Mo2V2S7Se (space group P3m1) by optB88-vdW (remark: doubtful: it includes the strain energy of another functional's geometry) → heat of formation -1.01 eV/atom
MgCd2ZnO4 (space group Amm2) by r²SCAN+D4 (remark: doubtful: it includes the strain energy of another functional's geometry) → heat of formation -1.74 eV/atom